Calculated properties

Crystal	Symmetry	System	Method	Remark	Result
monoclinic Sc6As2PSb3	C2/m, #12	-	WC	-	density of states within about 0.4 eV of the Fermi level 0.238 states/eV per atom
monoclinic NbWS3Se	Pm, #6	-	r²SCAN+D3(BJ)	-	lattice constant a 5.706 Å; lattice constant b 3.290 Å; lattice constant c 6.443 Å; density 6.495 g/cm³; mean distance to the nearest neighbour 2.435 Å; β of the conventional cell 107.2 °
orthorhombic CaIrAu	Imma, #74	-	PET-OMat-S (machine-learned potential)	-	volume 19.6 Å³/atom
hexagonal Hf4ZnAlN2	P-6m2, #187	-	v2-sregTM	-	density of states within about 0.4 eV of the Fermi level 0.316 states/eV per atom
hexagonal Zr4InC2S	P-6m2, #187	-	WC	-	density of states within about 0.2 eV of the Fermi level 0.246 states/eV per atom
orthorhombic Cu2HgSiSe4	Pmn2_1, #31	Nb(Si), substitution level 1/4	HSEsol	doubtful	theoretical widest gap near the Fermi level 0.651 eV
PuAs	Fm-3m	-	PET-OMat-S (machine-learned potential)	-	formation energy -1.13 eV/atom
tetragonal W6Mo	I4/mmm, #139	(100) slab, 6.3 Å slab	DFT-PBEsol	-	density of states within about 0.2 eV of the Fermi level 1.241 states/eV per atom
tetragonal Hf4NiSn	P4/mcc, #124	(101) slab, 6.3 Å slab	DFT-HSE06	-	work function 3.83 eV
rhombohedral Zr4C2NO	R-3m, #166	H(i)×, 32-atom cell, chemical potentials of the pure elements	DFT-HSE06	doubtful: it includes the strain energy of another functional's geometry	formation energy 0.54 eV
trigonal Sn3Ge7Si2	P3m1, #156	-	DFT (LDA)	doubtful	density of states within about 0.4 eV of the Fermi level 0.186 states/eV per atom
tetragonal CoNi5	P4/mmm, #123	(101) slab, 4.8 Å slab	DFT-r2SCAN	-	surface energy 2.47 J/m2